Calculated properties

When a neutral Ti vacancy in Ta3Ti (space group Fm-3m) (32-atom cell, Ti-rich) is calculated with r2SCAN meta-GGA (remark: doubtful: it includes the strain energy of another functional's geometry), the defect formation enthalpy ΔHf is 2.38 eV.